{"formula": "AgAlO2", "sg": "P63/mmc", "case": "+1.2% biaxial strain in the (11-20) plane", "expt.": "unstrained AgAlO2 (2H, P63/mmc): a = 2.896, c = 12.219 Å (single crystal, X-ray diffraction)", "xc": "HSE", "lattice constant a [Å]": 2.910, "lattice constant c [Å]": 12.36, "density [g/cm³]": 6.166, "mean distance to the nearest neighbour [Å]": 1.974, "shortest distance from Al to its first shell of neighbours [Å]": 1.922, "longest distance from Al to its first shell of neighbours [Å]": 1.945}